| Compound | Space group | Method | Result |
|---|---|---|---|
| F6NaRb2Ti | Immm | r2SCAN+U | energy separation between the spin-up and spin-down valence band maxima 4.55 eV; opposite-spin conduction band edge above the CBM 0.62 eV |
| HfNi4Pt | F-43m | r²SCAN | on-site magnetic moment m_Hf -0.08 μ_B; on-site magnetic moment m_Ni 0.36 μ_B; on-site magnetic moment m_Pt 0.11 μ_B |
| AuCaCu4 | F-43m | r²SCAN | electronic density of states N(E_F) with SO coupling 0.41 per eV per atom |
| NdNi4Si | Cmmm | r²SCAN | plasma frequency 4.26 eV; rms Fermi velocity ⟨v_F²⟩^(1/2) 3.89 ×10⁵ m/s; ρ_0 × λ 11.4 ×10⁻¹⁶ Ω m²; smallest intraband plasma frequency 3.68 eV; largest principal plasma frequency 4.84 eV; resistivity × MFP along the best axis 9.78 ×10⁻¹⁶ Ω m² |
| Al2La3Sn3 | Cmcm | r²SCAN | mean Bader basin volume V_Bader of La 25.7 Å3; mean Bader basin volume V_Bader of Al 18.6 Å3; mean Bader basin volume V_Bader of Sn 35.6 Å3 |
| CrO4Y | I4122 | r2SCAN+U | average spin moment per Cr atom including induced moments 1 μ_B |
| Au2SbSr2 | Immm | r2SCAN+rVV10 | CIELAB lightness L* 76; CIELAB a* -6; CIE b* -2; colour coordinate C* (CIELAB) 7 |
| Ge3Nb2Ti3 | P63/mcm | r²SCAN | C_abs/V of a small sphere in water (400–700 nm) 15 μm²/μm³; C_abs/V of a small sphere in water (700–1350 nm) 4.3 μm²/μm³ |
| Ba3O9WY2 | Immm | r2SCAN shifted to the HSE06 gap | static refractive index n(0) 2.03; ion-clamped dielectric constant 4.12; RI at 589 nm 2.08; optical birefringence (λ → ∞) 0.000; Δn at 589 nm 0.001; Abbe coefficient 28 |
| MoPd | Pmma | r²SCAN | elastic stiffness constant C11 476 GPa; elastic stiffness constant C12 141 GPa; elastic stiffness constant C13 158 GPa; elastic stiffness constant C22 444 GPa; elastic stiffness constant C23 153 GPa; elastic stiffness constant C33 402 GPa |
| CuRh3Y4 | P4/mmm | r²SCAN | bulk modulus 104 GPa |
| AuGeMg2 | P4/mmm | r²SCAN | unscreened Drude plasma energy 8.91 eV; lowest plasmon energy 14.11 eV; Q_LSP (−ε′/ε″) at 633 nm 2.5; solar absorptance of an opaque sample 18 %; luminous transmittance of a 10 nm thick film 33 %; width of the photon-energy range with hyperbolic dispersion 0.00 eV |
| rhombohedral CeFO | - | HSE | max. abs. magnetic moment per Ce atom (within atomic spheres) 0.94 μ_B |
| Ga2Pd3Y3 | Cmcm | r²SCAN | reflectance at a wavelength of 450 nm 38 %; reflectance at a wavelength of 550 nm 63 %; reflectance at a wavelength of 633 nm 69 %; reflectance at a wavelength of 650 nm 69 % |
| Ag2AsBaS4 | I222 | r2SCAN+rVV10 | average QTAIM charge of Ag 0.38 e; average QTAIM charge of Ba 1.52 e; average QTAIM charge of As 0.96 e; average QTAIM charge of S -0.81 e |
| ZrTiN2 | I41/amd | r²SCAN | interband imaginary permittivity ε″ at 3 eV 2.4; interband imaginary permittivity ε″ at 5 eV 6.5 |
| DyZn5 | P6/mmm | r²SCAN | ρλ product along the least favorable axis 15.5 ×10⁻¹⁶ Ω m² |
| MnNa3O6Y2 | C2/m | r2SCAN+U | magnetic moment 0.3 μB/atom |
| MgNi2WO6 | R3 | r2SCAN+U | ab-plane effective electron mass 5.8 m_0; c-axis electron effective mass 9.6 m_0 |
| NbRuTaV | F-43m | r²SCAN | μ_0M_s 0.14 T; DOS spin polarization at E_F -71 % |
| Pd4ScSn3Sr2 | P-4m2 | r²SCAN | Sr 4d PDOS at E_F (states/eV/Sr atom) 0.41; Sc 3d PDOS at E_F (states/eV/Sc atom) 0.67; Pd 4d PDOS at E_F (states/eV/Pd atom) 0.20; Sn 5s PDOS at E_F (states/eV/Sn atom) 0.037; Sn 5p PDOS at E_F (states/eV/Sn atom) 0.53 |
| Ir2Sn2Sr | I4/mmm | r²SCAN | interband imaginary permittivity ε″ at 0.5 eV 43; interband imaginary permittivity ε″ at 0.75 eV 28; interband imaginary permittivity ε″ at 1 eV 17; interband imaginary permittivity ε″ at 1.25 eV 16; interband imaginary permittivity ε″ at 1.5 eV 13; interband imaginary permittivity ε″ at 2 eV 17 |
| CaGeS2 | Pmn21 | HSE | computed minimum direct band gap 1.58 eV; computed E_g (with SOC) 1.55 eV |
| Cs4PuF7 | C2/m | r2SCAN+U | shortest Pu–F bond length 2.25 angstrom; shortest Cs–F bond length 2.74 angstrom |